Computed values

r²SCAN+rVV10 gives monoclinic Br1 Cl3 Ir1 [Cc] a plasma frequency of 0.36 eV, a rms Fermi velocity of 0.71 ×10⁵ m/s, a resistivity times mean free path of 337 ×10⁻¹⁶ Ω m², a lowest plasma frequency of 0.29 eV, a highest plasma frequency of 0.43 eV and a resistivity times mean free path along best axis of 273 ×10⁻¹⁶ Ω m². DFT (r2SCAN) gives monoclinic Ag5 La4 Ni2 [P2/m] a plasma frequency of 3.07 eV, a rms Fermi velocity of 3.41 ×10⁵ m/s, a resistivity times mean free path of 18.8 ×10⁻¹⁶ Ω m², a lowest plasma frequency of 2.67 eV, a highest plasma frequency of 3.42 eV and a resistivity times mean free path along best axis of 15.5 ×10⁻¹⁶ Ω m². DFT (r2SCAN) gives Mg2Ru5AlP2 [P4/mbm] a plasma frequency of 3.66 eV, a rms Fermi velocity of 3.66 ×10⁵ m/s, a resistivity times mean free path of 14.9 ×10⁻¹⁶ Ω m², a lowest plasma frequency of 2.90 eV, a highest plasma frequency of 4.84 eV and a resistivity times mean free path along best axis of 8.56 ×10⁻¹⁶ Ω m². DFT (r2SCAN) gives cubic Ge4 Ir4 Sr3 [I-43m] a plasma frequency of 2.14 eV, a rms Fermi velocity of 2.24 ×10⁵ m/s and a resistivity times mean free path of 30.6 ×10⁻¹⁶ Ω m².